Calculated properties

1. As$_3$Te$_4$ (space group R$\bar{3}$m, #166): DFT-PBEsol ρ(300 K) 28.5 micro-ohm cm
2. Be$_2$Si$_5$H$_{10}$ (space group P$\bar{1}$, #2): r2SCAN with independent particles and HSE06's gap Abbe coefficient 11.2, polarization anisotropy of the absorption onset 1.47 eV, ion-clamped dielectric constant within the independent-particle approximation (IPA) 3.58, theoretical maximum solar cell efficiency for a film 500 nm thick 1.0 %, α(589 nm) 0.00 per μm
3. hafnium zirconium nitride (Hf$_5$Zr$_2$N$_2$) (space group C2/m, #12): DFT-r2SCAN formation enthalpy -0.84 eV per atom
4. ThBiNSe$_2$ (space group P4/nmm, #129): DFT-HSE06 magnetization M 0.00 μ_B/atom